{"formula": "triclinic SrGa₂(P₂O₇)₂", "sg": "P1̄", "xc": "r²SCAN", "energy of formation [eV/atom]": -2.51}